Computed values

Crystal & System & Theory & Remark & Energy change on ligand uptake [eV] \\
\hline
(10-10) LaCl3 & reaction La(OiPr)2* + Cl* + iPrOH(g) → La(OiPr)3* + HCl(g) at a top La atom (originally bonded to 8 Cl), 1.96 nm² surface cell & r2SCAN+rVV10 & not checked against measurements & 0.67 \\
sixfold-coordinated site on GaF3(01-12) & reaction Ga* + F* + Ga(NMe2)3(g) → Ga(NMe2)* + GaF(NMe2)2(g) at a top Ga atom (originally bonded to 6 F), 2.01 nm² surface cell & RPBE//r2SCAN+rVV10 & not checked against measurements; a state may be metastable & 0.02 \\
6-fold site of α-AlF3(01-12) & reaction Al(CH3)* + F* + CH4(g) → Al(CH3)2* + HF(g) at a top Al atom (originally bonded to 6 F), 1.92 nm² surface cell & ωB97M-V//r2SCAN+rVV10 & not checked against measurements & 3.10 \\
clean (010) facet of β-Ga2O3 & reaction GaCl3* + DME(g) → GaCl3(DME)* (DME = 1,2-dimethoxyethane) at a top Ga atom (originally bonded to 3 O), 1.37 nm² surface cell & RPBE//r2SCAN+rVV10 & not checked against measurements; a state may be metastable; the surface is metastable, as it has a lower form & 0.72 \\